Formula & Space group & Method & Formation energy [eV/atom] \\
\hline
La$_{2}$MgS$_{6}$Si & No. 14 & DFT (PBE) & -1.5 \\
HgPtF4 (mercury platinum fluoride) & I4/mcm, No. 140 & r2SCAN meta-GGA & -1.4 \\